Calculated properties

We ran r2SCAN meta-GGA on TiFeGe (I4/mmm, #139) and found that its mean Bader basin volume (Ti) is 10.8 Å³, its mean Bader basin volume (Fe) is 12.5 Å³ and its mean Bader basin volume (Ge) is 20.2 Å³.
When LaMg$_2$Pd$_4$Zn (R$\bar{3}$m, #166) is calculated with r2SCAN meta-GGA, the interband ε2 (0.5 eV) is 91, the interband ε2 (0.75 eV) is 65, the interband ε2 (1 eV) is 44, the interband ε2 (1.25 eV) is 28, the interband ε2 (1.5 eV) is 19 and the interband ε2 (2 eV) is 9.6.
We ran r2SCAN+U shifted to the HSE06 gap on KMnClF$_2$ (P4/mmm, #123) and found that its refractive index at long wavelengths is 1.57, its electronic permittivity is 2.48, its refractive index at 589 nm is 1.59, its birefringence at long wavelengths is 0.069, its birefringence at 589 nm is 0.075 and its Abbe number is 55.
When rock-salt EuTe (Fm-3m) is calculated with r2SCAN+rVV10, the colour CIELAB (L*) is 53, the colour CIELAB (a*) is 2, the colour CIELAB (b*) is -8 and the colour CIELAB (C*) is 9.
When SrCaAg2Br6 (R3) is calculated with r2SCAN+rVV10 shifted to the HSE06 gap, the refractive index at 589 nm (across c) is 1.93 and the refractive index at 589 nm (along c) is 1.94.
We ran r2SCAN meta-GGA on YZr2Zn (Immm) and found that its electrons per atom (filled shells, Y 4d) is 2.3, its band centre from the Fermi level (filled shells, Y 4d) is -1.63 eV, its electrons per atom (filled shells, Zr 4d) is 3.2, its band centre from the Fermi level (filled shells, Zr 4d) is -1.39 eV, its electrons per atom (filled shells, Zn 3d) is 9.9 and its band centre from the Fermi level (filled shells, Zn 3d) is -7.39 eV.
We ran r2SCAN meta-GGA on Ti$_6$Co$_5$Pt (Immm, #71) and found that its theoretical band gap with spin-orbit coupling is 0.00 eV.
We ran HSE06 hybrid DFT on La$_3$MnGa$_5$O$_{14}$ (P321, #150) and found that its sizes of the largest moments within atomic spheres (Mn) is 2.69 μB.
We ran r2SCAN+rVV10 on Ba$_6$Sb$_2$AsI$_3$ (C2/m, #12) and found that its mean Bader charge (Ba) is 1.35 e, its mean Bader charge (Sb) is -1.85 e, its mean Bader charge (As) is -1.89 e and its mean Bader charge (I) is -0.84 e.
We ran r2SCAN meta-GGA on AgHg2GaS4 (I-42m) and found that its gap slope with pressure is 35.2 meV/GPa, its theoretical gap slope with log volume is -2.21 eV, its theoretical least direct gap slope with log volume is -2.21 eV and its hydrostatic bulk modulus is 62.8 GPa.
When MgRhCu$_2$ (I$\bar{4}$m2, #119) is calculated with r2SCAN meta-GGA, the states at the Fermi level per eV per atom of its element (Rh 4d) is 0.74 and the states at the Fermi level per eV per atom of its element (Cu 3d) is 0.13.
We ran r2SCAN meta-GGA on BaRuOF4 (Pbcm) and found that its hole mass (along a) is 22 m_e and its hole mass (along c) is 34 m_e.
When C15H10KNO5 (P21) is calculated with HSE06 hybrid DFT, the theoretical band gap is 2.93 eV.
We ran r2SCAN meta-GGA on TmCoC (P4$_2$/mmc, #131) and found that its electrons per atom (filled shells, Tm 5d) is 2.1, its electrons per atom (filled shells, Co 3d) is 7.6, its band centre from the Fermi level (filled shells, Co 3d) is -2.56 eV, its electrons per atom (filled shells, C 2p) is 3.5 and its band centre from the Fermi level (filled shells, C 2p) is -3.50 eV.
We ran r2SCAN meta-GGA on Hf$_2$ZrSn (Cmcm, #63) and found that its electrons per atom (filled shells, Hf 5d) is 3.1, its band centre from the Fermi level (filled shells, Hf 5d) is -1.63 eV, its electrons per atom (filled shells, Zr 4d) is 3.0, its band centre from the Fermi level (filled shells, Zr 4d) is -1.53 eV, its electrons per atom (filled shells, Sn 5s) is 1.3 and its band centre from the Fermi level (filled shells, Sn 5s) is -7.86 eV.
We ran r2SCAN meta-GGA on Rb$_3$CmO$_4$ (P2/c, #13) and found that its other spins edge below the valence band top is 1.05 eV and its other spins edge above the conduction band bottom is 1.98 eV.
When Ti$_5$MoRh$_4$ (P4/mmm, #123) is calculated with r2SCAN meta-GGA, the interband ε2 (3 eV) is 19 and the interband ε2 (5 eV) is 13.
We ran r2SCAN meta-GGA on Na2Cr2USe6 (No. 12) and found that its electron mass (along b) is 0.78 m_e, its electron mass (at 2° from a) is 0.83 m_e and its electron mass (at 2° from the normal to the ab plane) is 5.0 m_e.
When CoRuAl$_2$ (P4/mmm, #123) is calculated with r2SCAN meta-GGA, the resistivity times mean free path along worst axis is 14.8 ×10⁻¹⁶ Ω m².
When PtZr$_6$Br$_{15}$ (Im$\bar{3}$m, #229) is calculated with r2SCAN+rVV10, the permittivity at 633 nm (ε1) is 5.0 and the permittivity at 633 nm (ε2) is 4.4.
We ran r2SCAN meta-GGA on Ba$_3$Ga$_2$Ge$_4$ (C2/m, #12) and found that its energy of formation is -0.62 eV/atom.
We ran r2SCAN meta-GGA on MgPt$_7$Bi$_2$P$_2$ (I4/mmm, #139) and found that its energy of formation is -0.56 eV/atom.
When antifluorite Rb$_2$S (Fm$\bar{3}$m, #225) is calculated with r2SCAN+rVV10, the elastic constant (C11) is 30.7 GPa, the elastic constant (C12) is 12.7 GPa and the elastic constant (C44) is 6.6 GPa.
When TiPtCuZn (F$\bar{4}$3m, #216) is calculated with r2SCAN meta-GGA, the plasma frequency is 4.16 eV, the rms Fermi velocity is 3.67 ×10⁵ m/s and the resistivity times mean free path is 10.6 ×10⁻¹⁶ Ω m².